DFT results

[r²SCAN+rVV10] stepped H-covered Si(001)-(2×1) with SB steps of the rebonded type, reaction SiH4(g) + H* → SiH3* + H2(g) (exchange with a surface group; the molecule's Si atom gives one of its own H atoms to the leaving group, and takes the surface's) at a surface Si atom that is rebonded to a step, 4.73 nm² surface cell: ΔE_ZPE of the intrinsic activation barrier (adsorbed state → TS) = -0.11 eV, ΔE_ZPE of the TS with respect to the separated reactants = -0.08 eV, ZPE shift of the initial-state adsorption energy (before reaction) = 0.03 eV, ZPE correction to the reaction energy, separated reactants → separated products = -0.10 eV
[transition-state theory on optB88-vdW//r²SCAN+rVV10] amorphous HfO2 film surface with an areal OH density of 6.7/nm², reaction Hf(NMe2)4 → HfC8H24N4(H)* (in which the surface's O-H bond parts, with what it took from the surface in brackets; Hf(NMe2)4 = tetrakis(dimethylamido)hafnium) at a full inhibitor layer of 1,3-dimethylimidazol-2-ylidene (bound by IMe + H* → C5H9N2*; 0.8 per nm²), 1.19 nm² surface unit cell, gas-phase pressure of 10 Pa (remark: not checked against measurements; crowded by its periodic images; one patch of a glass that a learned potential made; other bonds change too; the product can fall back, so it assumes a further step that takes 1 s; with estimated vibrations): base-10 logarithm of the per-site net rate in s⁻¹ at 150 °C, assuming no competing reactions = 4.1, base-10 logarithm of the per-site net rate in s⁻¹ at 250 °C, assuming no competing reactions = 1.9, base-10 logarithm of the per-site net rate in s⁻¹ at 350 °C, assuming no competing reactions = -1.7
[r²SCAN+rVV10//rev-vdW-DF2] SiH4* → SiH3* + H* on Mo(110) precovered with 1.7 (CH3)3CN/nm², surface cell area 1.75 nm² (remark: the same calculation in rev-vdW-DF2 missed its lab check on clean surfaces' barriers; no saddle was found on the path; the clean surface's value is doubtful; the clean surface's cell may differ in width): peak energy shift ΔE_peak vs. the clean surface (proposed path, gas-referenced energies) = -0.14 eV
[HSE06] 4H-SiC in P63mc, Be on C's site, on the quasi-cubic site of C, net spin 3 μB at charge +1 and 2 μB at charge 0 (remark: one charge is never the lowest (negative U); the same atoms are lower as another defect; the spin is unsure; such values missed their lab check): Franck–Condon shift d_FC in charge state +1, from the geometry of charge state 0 = 0.45 eV, electron–phonon coupling strength (Huang–Rhys factor) in charge state +1, from the geometry of charge state 0 = 8.0, effective vibrational quantum ħΩ at charge +1 along the generalized coordinate Q between charge states +1 and 0 = 50 meV, Franck–Condon shift d_FC in charge state 0, from the geometry of charge state +1 = 0.46 eV, electron–phonon coupling strength (Huang–Rhys factor) in charge state 0, from the geometry of charge state +1 = 8.0, effective vibrational quantum ħΩ at charge 0 along the generalized coordinate Q between charge states +1 and 0 = 52 meV
[ωB97M-V//r²SCAN+rVV10] amorphous SiO2 after drying, with exposed, strained Si and a free OH coverage of 1.4 per nm², reaction Hf(NMe2)4 → HfC4H12N2* + C2H6N* + C2H6N* (Hf(NMe2)4 = tetrakis(dimethylamido)hafnium) at a full inhibitor layer of butanethiol (bound by BuSH → C4H9S* + H*; 0.7 per nm²), 1.45 nm² supercell (remark: not checked against measurements; one patch of a glass that a learned potential made; the slab has a lower form): reaction energy from the separated reactants to the adsorbed products = -2.28 eV
[RPBE] diffusion of the Si vacancy along the coincidence interface of tetragonal MoSi2(110) with bcc Ta(110), surface cell ratio 3:7, misorientation 24.7°, Ta strain ε1 = 1.4%, ε2 = -3.1% (remark: the same calculation in r2SCAN missed its lab check; an idealized interface): migration energy barrier in the [-111] direction = 0.74 eV, in-plane diffusion barrier ⊥ [-111] = 0.74 eV, excess migration barrier over bulk for the easiest direction = 0.21 eV, migration barrier in the easiest direction minus the bulk's, plus the segregation energy = -0.32 eV
[HSE06 (relaxed in HSE06)] an interstitial O2 molecule in amorphous In-Zn oxide (In:Zn = 1:2), mean over sites beside voids, Fermi level at the conduction band minimum, against O2 gas (remark: a learned potential made the glass; not checked against measurements, and a related check on crystals missed; without dispersion): E^f (q = 0) = 1.33 eV, E^f (q = -1) = 0.59 eV, E^f (q = -2) = 0.21 eV
[DD-r²SCAN] wurtzite gallium nitride in No. 186, Li(Ga)–B(Ga) complex, ground-state structure at each charge state q (remark: not checked against measurements): relaxation volume in charge state -2 with the Fermi level at the valence band maximum = -11.0 Å³, relaxation volume (charge state -2, electron reservoir at the CBM) = -23.0 Å³, change in formation energy per unit tensile biaxial strain in the (001) plane for charge state -2 with the Fermi level at the valence band maximum = 250 meV/%, strain derivative of the defect formation energy for uniaxial stress along [100] (tensile strain positive), charge state -2, E_F at the VBM, minimum over defect orientations = 56 meV/%, maximum strain derivative of the defect formation energy over orientations, uniaxial tension along [100], charge state -2, Fermi level at the VBM = 104 meV/%
[HSE06 on r²SCAN geometries] Ga-Zn-O in the amorphous phase (Ga:Zn at. ratio 2:1), O atom (bonded to 2 Ga and 1 Zn at 1.83 to 2.05 Å), undefected host, quenched structure no. 2 (remark: such values missed their lab check; a learned potential made the glass): ¹⁷O QCC (C_Q) = 4.98 MHz
[PBEsol] tetragonal (P42/nmc) HfO2 with Zr on 25% of the cation sites, stress-free, one quasi-random Hf24Zr8O64 cell: pseudocubic short-axis length = 5.051 Å, intermediate axis length of the pseudocubic unit cell = 5.051 Å, largest of the three pseudocubic cell lengths = 5.171 Å
[PBE0-D3(BJ)//ωB97X-D3(BJ)] gas-phase dissociative electron attachment e⁻ + Ti(NMe2)2(OH) → Ti(NMe2)(OH) + NMe2⁻ (remark: not checked against measurements): thermodynamic threshold energy at 0 K = 3.04 eV
[transition-state theory with Eckart tunneling on ωB97M-V//ωB97X-D3(BJ)] gas-phase reaction HfCpCl3 + Si(OH)(OSiH3)3 → Hf(OSi(OSiH3)3)CpCl2 + HCl, second reactant: a molecular model of a lone silanol; surface modeled: silica (remark: not checked against measurements; overstated, as the saddle lies below the reactants): log10 of the per-collision reaction probability at 100 °C in the high-pressure limit = -7.2, log10 of the per-collision reaction probability at 200 °C in the high-pressure limit = -7.5, log10 of the per-collision reaction probability at 300 °C in the high-pressure limit = -7.6, log10 of the per-collision reaction probability at 400 °C in the high-pressure limit = -7.7
[rev-vdW-DF2 on r²SCAN+rVV10 geometries] one Cd atom on a free-standing pristine PtSe2 monolayer with the octahedral 1T structure (remark: the same calculation in r2SCAN+rVV10 missed its lab check; may not be converged): adsorption energy at the most stable site, relative to the isolated atom (positive = bound) = 0.08 eV, energy at the penetration transition state, referenced to the free atom = 2.02 eV
[optB88-vdW//rev-vdW-DF2] Al1 Mo3 (211) in No. 223, outer planes as cut: Mo2/Al2Mo2/Mo2/Mo2 at depths of 0.0/0.5/1.0/2.0 Å (remark: not checked against measurements): work function Φ = 4.50 eV
[r2SCAN] IGZO (InGaZnO4) in No. 10, O(i)–Al(Zn) complex, +1 charge state, on the oxygen site having 2 bonds to gallium of 1.89–1.90 Å and 2 to zinc of 1.99–2.34 Å, gallium and zinc arranged in rows (remark: such values missed their lab check): ΔE_B(O 1s) w.r.t. perfect bulk (initial-state approx., 1 atom, 3.3 Å from defect center) = 0.64 eV, ΔE_B(O 1s) w.r.t. perfect bulk (initial-state approx., 1 atom, 3.4 Å from defect center) = 0.57 eV, ΔE_B(O 1s) w.r.t. perfect bulk (initial-state approx., 1 atom, 3.6 Å from defect center) = 0.65 eV, ΔE_B(O 1s) w.r.t. perfect bulk (initial-state approx., 1 atom, 4.0 Å from defect center) = 0.72 eV
[rev-vdW-DF2] cyclo[C(C)CCHCHCHCH]* → cyclo[C(C)CCCHCHCH]* + H* on Ru(10-15) (remark: not checked against measurements): ΔE_r (each adsorbed species calculated separately) = 0.36 eV